First-principles data

Within PET-OMAD-S (machine-learned potential), Al2 Ga1 Ir2 La2 (space group C2/m, #12) is found to have a heat of formation of -0.78 eV per atom.
Within HSEsol, K1 Te2 Zr1 (space group R3m, #160) is found to have a density of states within about 0.4 eV of the Fermi energy of 0.421 states/eV per atom.
A (0001)-oriented surface of Cu1 Fe1 O3 (space group R-3, #148) (9.1 Å thick film) was studied in LDA+U (remark: not the ground state), where its net spin moment equals 0.60 μB/atom.
A (10-10)-oriented surface of Al1 Cu3 La2 (space group P6_3/mmc, #194) (4.8 Å thick film) was studied in GGA-PBEsol, where its density of states within about 0.2 eV of the Fermi energy equals 1.082 states/eV per atom.
Within HISS, a (11-20)-oriented surface of Co1 Rh1 (space group P-3m1, #164) (7.8 Å thick film) is found to have a net spin moment of 1.70 μB/atom.
A sheet of Cl1 Hg1 Te1 (space group P-1, #2) (layer count 2) was studied in r²SCAN+D3(BJ)+SOC, where its cleavage energy Ecl equals 0.40 J/m2.
Al3 Co2 Ni3 (space group Amm2, #38) was studied in DFT-LDA (remark: doubtful: it includes the strain energy of another functional's geometry), where its mixing enthalpy with respect to Cmmm Co5Al3 and Cmmm Ni5Al3 equals 24.46 meV atom⁻¹.
Within r²SCAN, the (10-11) surface of Y3Pd3Ag2 (space group P63/mcm) (6.6 Å film) is found to have a work function Φ of 3.27 eV.
Within HSE, Mg3SeTe2 (space group Cc) is found to have a calculated min. direct gap of 3.153 eV.
Within DFT-LDA, Ag6 Ca1 Ga4 (space group P-6m2, #187) is found to have a density of states within about 0.4 eV of the Fermi energy of 0.351 states/eV per atom.
A (100)-oriented surface of S2 Sn1 Sr1 (space group Pmn2_1, #31) (10.4 Å thick film) was studied in MS-B86bl (remark: doubtful: it includes the strain energy of another functional's geometry), where its surface formation energy equals 0.50 J/m2.
Mg5CrSi6O18 (space group Ima2) (far pair) was studied in HSE, where its calculated widest gap in the density of states around EF equals 3.823 eV, its calculated energy separation between the highest filled and lowest empty states equals 3.823 eV, its total spin moment per cell equals 8 μ_B, its largest single-site spin moment (m_max) equals 3.326 μ_B and its pair binding energy (negative = bound) equals -0.023 eV.